Simulation summary

r²SCAN+rVV10 gives Ba₃TaAs₃O (space group #62) a net moment of 0.00 μB/atom.